Simulation summary

RaTa2O6 (P-31m)
functional: r²SCAN
density: 7.78 g/cm³
energy above competing phases: -70 meV/atom
cohesive energy: 7.07 eV/atom

Pb2OSe (P21/m)
functional: rev-vdW-DF2
density: 8.24 g/cm³
energy above competing phases: 60 meV/atom

CsMg2InF6 (Fm-3m)
functional: r2SCAN+rVV10
density: 4.89 g/cm³
energy above competing phases: 90 meV/atom
cohesive energy: 4.49 eV/atom

elpasolite Cs2NaSbCl6
functional: r²SCAN
density: 3.30 g/cm³
energy above competing phases: -1 meV/atom
cohesive energy: 3.08 eV/atom

BiCrO3 (R3c)
functional: r²SCAN
density: 8.62 g/cm³
energy above competing phases: 21 meV/atom
cohesive energy: 4.70 eV/atom
observed: BiCrO3 (perovskite, C2/c): density = 8.715 g/cm³ (from unit-cell volume)

VMnFe2Co2 (P3m1)
functional: GGA-PBE
density: 8.00 g/cm³
energy above competing phases: 102 meV/atom
cohesive energy: 4.89 eV/atom
states at Fermi level: 1.07 per eV per atom

AgTcO4 (I41/amd)
functional: r2SCAN+rVV10
density: 4.98 g/cm³
energy above competing phases: 59 meV/atom
cohesive energy: 4.72 eV/atom

Cs2AuF (P21/m)
functional: r2SCAN+rVV10
density: 5.71 g/cm³
energy above competing phases: 85 meV/atom
cohesive energy: 3.10 eV/atom

LiBF4 (I41/amd)
functional: r2SCAN+rVV10
density: 2.80 g/cm³
cohesive energy: 5.08 eV/atom
observed: LiBF4 (P3121): density = 1.967 g/cm³

Y3Sc3OsTe2 (P-62m)
functional: r²SCAN
density: 6.34 g/cm³
energy above competing phases: -11 meV/atom
cohesive energy: 4.99 eV/atom
states at Fermi level: 0.97 per eV per atom

SbOF (Aem2)
functional: r2SCAN+D4
density: 5.06 g/cm³
energy above competing phases: 46 meV/atom

ordered CaMg0.5Cd1.5 (P63/mmc)
functional: GGA-PBEsol
density: 4.95 g/cm³
states at Fermi level: 0.53 per eV per atom

LiCaF3 (R3c)
functional: r²SCAN
density: 3.02 g/cm³
cohesive energy: 5.00 eV/atom

YbMgGaH (P4/nmm)
functional: GGA-PBE
density: 6.34 g/cm³
energy above competing phases: 58 meV/atom
cohesive energy: 2.39 eV/atom
states at Fermi level: 0.64 per eV per atom

BaIr3Ga2 (P6/mmm)
functional: r²SCAN
density: 12.86 g/cm³
cohesive energy: 5.34 eV/atom
states at Fermi level: 0.50 per eV per atom

CaHCl (P-6m2)
functional: r²SCAN
density: 2.48 g/cm³
energy above competing phases: 81 meV/atom
cohesive energy: 3.57 eV/atom
observed: CaHCl (PbClF type, P4/nmm): density = 2.45 g/cm³ (298 K)

W2O3(BO3)2 (Pc)
functional: r²SCAN
density: 4.64 g/cm³
cohesive energy: 6.51 eV/atom

RbKO (F-43m)
functional: r2SCAN+rVV10
density: 3.37 g/cm³
cohesive energy: 2.69 eV/atom

Ta3SnH2 (R32)
functional: r²SCAN
density: 13.95 g/cm³
energy above competing phases: 86 meV/atom
cohesive energy: 5.39 eV/atom
states at Fermi level: 0.30 per eV per atom

Sr3SnS (Pnma)
functional: r2SCAN+rVV10
density: 3.92 g/cm³
energy above competing phases: 54 meV/atom
cohesive energy: 3.88 eV/atom

NaSbO3 (Cmcm)
functional: r²SCAN
density: 5.44 g/cm³
energy above competing phases: 52 meV/atom
cohesive energy: 4.17 eV/atom
observed: NaSbO3 (R-3): density = 4.8 g/cm³ (powder, commercial grade, about 95% pure)

Li2Mg4Ag2Si3 (Immm)
functional: r²SCAN
density: 3.53 g/cm³
energy above competing phases: 80 meV/atom
cohesive energy: 2.84 eV/atom
states at Fermi level: 0.11 per eV per atom

RuIrBe2 (Fm-3m)
functional: GGA-PBE
density: 11.89 g/cm³
energy above competing phases: 31 meV/atom
cohesive energy: 5.75 eV/atom
states at Fermi level: 0.76 per eV per atom

K2Sn2O3 (I213)
functional: r²SCAN
density: 4.13 g/cm³
energy above competing phases: -56 meV/atom
cohesive energy: 3.98 eV/atom
observed: K2Sn2O3 (rhombohedral, R-3m): density = 3.98 g/cm³